Within B3LYP-D4/C-PCM with no outer waters, aqueous [In(C2H3O2)(OH)(H2O)4]⁺ (octahedral, singlet, ligand bound by 1 carboxyl O; ligand, in any protonation state: acetate) is found to have an In–O(carboxyl) distance of 2.160 angstrom, a bond length R(In–OH) of 2.051 angstrom, a min. In–water bond length of 2.217 angstrom and a largest In–O$_{w}$ bond distance of 2.280 angstrom.
[In(C$_{6}$H$_{4}$NO$_{2}$)(H$_{2}$O)$_{4}$]2+ in water (octahedral, singlet, ligand bound by 1 carboxyl O and 1 ring N; ligand, in any protonation state: picolinate) was studied in B3LYP-D4/C-PCM with no outer waters, where its In–O(carboxyl) distance equals 2.148 angstrom, its In–N_ring bond distance equals 2.213 angstrom, its min. In–water bond length equals 2.204 angstrom and its largest In–O$_{w}$ bond distance equals 2.236 angstrom.
Within B3LYP-D4/C-PCM with no outer waters, In(C$_{2}$O$_{4}$)$_{3}$³⁻ (aq) (distorted octahedral, singlet, ligand bound by 6 carboxyl O; ligand, in any protonation state: oxalate) is found to have an In–O(carboxyl) distance of 2.182 angstrom.
Within B3LYP-D4/C-PCM with no outer waters, [In(C$_{2}$H$_{4}$NO$_{2}$)(H$_{2}$O)$_{4}$]2+ in water (octahedral, singlet, ligand bound by 1 amine N and 1 carboxyl O; ligand, in any protonation state: glycinate) is found to have an In–O(carboxyl) distance of 2.143 angstrom, an indium–amine nitrogen bond length of 2.230 angstrom, a min. In–water bond length of 2.208 angstrom and a largest In–O$_{w}$ bond distance of 2.238 angstrom.
aqueous [In(C6H6NO6)(H2O)3] (capped octahedral, singlet, ligand bound by 1 amine N and 3 carboxyl O; ligand, in any protonation state: nitrilotriacetate) was studied in B3LYP-D4/C-PCM with no outer waters, where its In–O(carboxyl) distance equals 2.189 angstrom, its indium–amine nitrogen bond length equals 2.392 angstrom, its min. In–water bond length equals 2.298 angstrom and its largest In–O$_{w}$ bond distance equals 2.303 angstrom.
aqueous [In(C3H6NO2)(H2O)4]²⁺ (octahedral, singlet, ligand bound by 1 amine N and 1 carboxyl O; ligand, in any protonation state: L-alaninate) was studied in B3LYP-D4/C-PCM with no outer waters, where its In–O(carboxyl) distance equals 2.143 angstrom, its indium–amine nitrogen bond length equals 2.229 angstrom, its min. In–water bond length equals 2.210 angstrom and its largest In–O$_{w}$ bond distance equals 2.239 angstrom.